Calculated properties

At the DFT (r2SCAN) level, a complex of a Ca substitutional on Ga and a P substitutional on N in hexagonal gallium nitride (net spin 1 μB at charge +2 and 0 μB at charge +1, in a metastable form at charge +1) (remark: it has rearranged away from the named sites; one charge is never the lowest (negative U); such values missed their lab check) shows a structural relaxation energy of the q = +2 state from the atomic positions of the q = +1 state of 0.54 eV, a Huang–Rhys factor S for relaxation in charge state +2 from the geometry of charge state +1 of 18, an effective mode energy in charge state +2, one-dimensional +2/+1 configuration coordinate of 25 meV, a structural relaxation energy of the q = +1 state from the atomic positions of the q = +2 state of 0.65 eV, a Huang–Rhys factor S for relaxation in charge state +1 from the geometry of charge state +2 of 21 and an effective mode energy in charge state +1, one-dimensional +2/+1 configuration coordinate of 26 meV. At the HISS level, Sb on Y's site in cubic Y2O3 (space group Ia-3) (on the Y site with 6 O neighbours at a mean 2.28 Å, net spin 1 μB at charge +1 and 0 μB at charge 0) (remark: one charge is never the lowest (negative U); such values missed their lab check) shows a structural relaxation energy of the q = +1 state from the atomic positions of the q = 0 state of 1.52 eV, a Huang–Rhys factor S for relaxation in charge state +1 from the geometry of charge state 0 of 36, an effective mode energy in charge state +1, one-dimensional +1/0 configuration coordinate of 38 meV, a structural relaxation energy of the q = 0 state from the atomic positions of the q = +1 state of 1.61 eV, a Huang–Rhys factor S for relaxation in charge state 0 from the geometry of charge state +1 of 41 and an effective mode energy in charge state 0, one-dimensional +1/0 configuration coordinate of 35 meV. At the DD-r2SCAN level, a complex of a S substitutional on O and an O vacancy in monoclinic hafnia (space group P2₁/c) (on the O site with 3 Hf neighbours at a mean 2.08 Å and the O site with 3 Hf neighbours at a mean 2.08 Å, net spin 1 μB at charge +3 and 0 μB at charge +2, in a metastable form at charge +2) (remark: it has rearranged away from the named sites; one charge is never the lowest (negative U); such values missed their lab check) shows a structural relaxation energy of the q = +3 state from the atomic positions of the q = +2 state of 1.06 eV, a Huang–Rhys factor S for relaxation in charge state +3 from the geometry of charge state +2 of 30, an effective mode energy in charge state +3, one-dimensional +3/+2 configuration coordinate of 29 meV, a structural relaxation energy of the q = +2 state from the atomic positions of the q = +3 state of 1.32 eV, a Huang–Rhys factor S for relaxation in charge state +2 from the geometry of charge state +3 of 37 and an effective mode energy in charge state +2, one-dimensional +3/+2 configuration coordinate of 31 meV. According to hybrid DFT (HSE06), the O self-interstitial in monoclinic zirconium dioxide (space group P2₁/c) (net spin 0 μB at charge +2 and 1 μB at charge +1) (remark: a lower electronic state was found; one charge is never the lowest (negative U); such values missed their lab check) has a structural relaxation energy of the q = +2 state from the atomic positions of the q = +1 state of 1.69 eV, a Huang–Rhys factor S for relaxation in charge state +2 from the geometry of charge state +1 of 27, an effective mode energy in charge state +2, one-dimensional +2/+1 configuration coordinate of 60 meV, a structural relaxation energy of the q = +1 state from the atomic positions of the q = +2 state of 3.88 eV, a Huang–Rhys factor S for relaxation in charge state +1 from the geometry of charge state +2 of 120 and an effective mode energy in charge state +1, one-dimensional +2/+1 configuration coordinate of 31 meV.